According to r²SCAN+rVV10, Cs2TlSb3As4 in P212121 has a mass density of 5.06 g/cm³, a signed distance to the hull of all other phases (positive above) of 28 meV atom⁻¹ and a cohesive energy of 2.74 eV atom⁻¹.
At the r2SCAN level, triclinic CdInGaGeN$_{4}$ in P1 shows a mass density of 6.67 g/cm³, a signed distance to the hull of all other phases (positive above) of 42 meV atom⁻¹ and a cohesive energy of 3.87 eV atom⁻¹.